Simulation summary

At the GGA-PBE level, Au4Pb2P3Sb (Cm) (+2% uniaxial strain along [100]) shows a density of states within about 0.2 eV of the Fermi level of 0.334 states/eV per atom.
According to DFT-LDA, rhombohedral ordered GaP$_{0.5}$As$_{0.5}$ (R$\bar{3}$m) (fixed Al$_{2}$PAs cell) has a density of states within about 0.2 eV of the Fermi level of 0.454 states/eV per atom and a mean Fermi velocity of 8.477 10⁵ m/s.
At the GGA-PBEsol level, hexagonal hafnium nitride (P6$_{3}$mc) shows a density of states within about 0.2 eV of the Fermi level of 0.702 states/eV per atom and a mean Fermi velocity of 3.936 10⁵ m/s.
At the GGA-PBEsol level, NiAs-type rhodium monotelluride shows a density of states within about 0.2 eV of the Fermi level of 0.611 states/eV per atom, a shear modulus (Hill average) of 39.52 GPa, a Young's modulus (Hill average) of 108.7 GPa, an elastic constant C11 of 195.9 GPa, an elastic constant C12 of 127.1 GPa and an elastic constant C13 of 106.5 GPa.
According to GGA-PBE, trigonal ZrTi$_{2}$N$_{3}$ (P$\bar{3}$m1) (+1.5% strain along the [0001] axis, no transverse cell relaxation) has a density of states within about 0.2 eV of the Fermi level of 0.386 states/eV per atom, an energy relative to the unstrained cell of 3.184 meV/atom and a uniaxial stress, positive in tension of 6.495 GPa.
According to LAK, trigonal PbTa$_{4}$C$_{4}$Sn (P3m1) has a density of states within about 0.2 eV of the Fermi level of 0.175 states/eV per atom.
According to GGA-PBE, a sheet of GeIn2S2Te2 has a density of states within about 0.2 eV of the Fermi level of 0.209 states/eV per atom.
According to LAK, cubic Ag$_{3}$Sn (Fm$\bar{3}$m) has a density of states within about 0.2 eV of the Fermi level of 0.214 states/eV per atom and a mean Fermi velocity of 12.69 10⁵ m/s.
At the r2SCAN+SOC level, monoclinic TaZrW$_{2}$ (P2/m) (fixed TaNbW$_{2}$ cell) shows a density of states within about 0.2 eV of the Fermi level of 0.991 states/eV per atom and a mean Fermi velocity of 4.454 10⁵ m/s.
According to GGA-PBE, trigonal PbZn$_{2}$SSe$_{2}$ (P$\bar{3}$m1) has a density of states within about 0.2 eV of the Fermi level of 0.061 states/eV per atom, a shear modulus (Hill average) of 24.72 GPa, a Young's modulus (Hill average) of 65.70 GPa, an elastic constant C11 of 91.30 GPa, an elastic constant C12 of 51.75 GPa and an elastic constant C13 of 44.36 GPa.
According to r2SCAN+rVV10, monoclinic PbSi$_{3}$C (C2/m) (at 4 GPa) has a density of states within about 0.2 eV of the Fermi level of 0.185 states/eV per atom.
According to GGA-PBEsol, tetragonal AgNiCu$_{2}$ (P4mm) (fixed CoNiCu$_{2}$ cell) (remark: doubtful) has a density of states within about 0.2 eV of the Fermi level of 0.449 states/eV per atom.
At the GGA-PBE level, orthorhombic ordered PtGe$_{0.5}$Si$_{0.5}$ (Pmma) (-1% (001) biaxial strain) (remark: doubtful) shows a density of states within about 0.2 eV of the Fermi level of 0.169 states/eV per atom.
At the r2SCAN+rVV10 level, hexagonal WPBr (P$\bar{6}$m2) shows a density of states within about 0.2 eV of the Fermi level of 0.905 states/eV per atom.
According to PBE+D3(BJ), WVS4 (P-6m2) has a density of states within about 0.2 eV of the Fermi level of 0.303 states/eV per atom, a spin polarisation near the Fermi level of -38.28 % and a largest spin moment on one atom of 0.709 μB.
At the GGA-PBE level, tetragonal Sr$_{2}$ZrMnO$_{6}$ (P4/mmm) (remark: not the ground state; doubtful) shows a density of states within about 0.2 eV of the Fermi level of 0.169 states/eV per atom and a spin polarisation near the Fermi level of 64.02 %.